r²SCAN predicts that MnFe3B4 (Pmm2) (remark: doubtful) has a lowest zone-centre optic mode frequency (negative when imaginary) of 184.8 cm-1.
GGA-PBEsol gives Nb2MoIr (Fm-3m) a lowest zone-centre optic mode frequency (negative when imaginary) of 143.6 cm-1.